Simulation summary

1. NbS2Se2W (space group P3m1, #156): PBE+D3(BJ) V/N 19.2 Å^3/atom
2. HfSSe5Sn2, 2D sheet, -0.5% uniaxial strain along a shortest lattice vector: DFT (PBE) transverse in-plane strain ε_trans 0.126 %